Calculated properties

Crystal; Symmetry; Case; Theory; Remark; Result; expt.
GeS2; P42/nmc, no. 137; point defect C_Ge, 1/8 substitution; HISS; -; "computed maximum bandgap in the neighbourhood of the Fermi energy 2.055 eV; computed energy gap between occupied and unoccupied states 2.055 eV"; undoped GeS2 (phase not stated): band gap = 3.4 eV
Ba4Mg4Pb3Ge; I4mm; -; r2SCAN; -; B_0 31 GPa; -
Mn6IrCo; P-6m2; Zn substituting for Co, 1 in 6; HISS; -; N(E) within ~0.4 eV of E_F 0.540 states/eV per atom; -
Cu3Au-type TiIr3; -; point defect Cr_Ti, 1/8 substitution; HSE06; -; substitution energy E_sub 3.5 eV; -
ordered Mg0.25Zn0.75S0.5Te0.5; Pm, no. 6; -; HSE06; -; "computed maximum bandgap in the neighbourhood of the Fermi energy 1.677 eV; computed energy gap between occupied and unoccupied states 1.677 eV"; -
(10-10)-oriented LuIrAl surface; P-62m, no. 189; thickness t = 6.0 Å; HSE06; -; work function Φ 3.5 eV; -
Rh2CoSe6; C2/m, no. 12; -; r2SCAN; -; volume per atom 18 Å³ per atom; -
YbPdBi; F-43m; neutral Yb interstitial, 24-atom cell; HSE06; doubtful; N(E) within ~0.4 eV of E_F 0.727 states/eV per atom; -
VPd; P4/nmm, no. 129; -; r2SCAN; -; "a-axis length 3.054 Å; cell length c 6.084 Å; D_calc 9.210 g cm⁻³; average nearest-neighbor distance ⟨d_NN⟩ 2.570 Å; average distance from V to its 14 nearest neighbors 2.789 Å"; -
Ca2Sn2AsP; P4mm; (110) surface, 8.9 Å film; PBEsol; -; computed band gap 0.0 eV; -
Lu2TaNbO8; C2; -; HSE06; -; "average distance from Ta to its 4 nearest neighbors 1.900 Å; average distance from Nb to its 4 nearest neighbors 1.882 Å"; -
Hf4BC3; Pm-3m, no. 221; neutral point defect C_i, 32-site supercell; r2SCAN; -; N(E) within ~0.4 eV of E_F 0.182 states/eV per atom; -
Heusler FeCo2Ga; -; point defect Si_Co, 1/16 substitution; PBEsol+DMFT; -; "largest long-lived d-shell local moment in the paramagnetic state 2.575 μB; largest unscreened (instantaneous) d-shell local moment 2.778 μB"; -
(1 0 0)-oriented Li2SrSnSe4 surface; I-42m, no. 121; thickness t = 3.5 Å; HISS+SOC; -; valence band maximum below the vacuum level 6.8 eV; -
Ca2GaBi4; I4/mmm, no. 139; neutral point defect V_Bi, 28-site supercell; r2SCAN; -; N(E) within ~0.4 eV of E_F 0.375 states/eV per atom; -
(1 1 0)-oriented RhCu8 surface; I4/mmm, no. 139; thickness t = 21.5 Å; vdW-DF2; -; N(E) within ~0.2 eV of E_F 0.431 states/eV per atom; -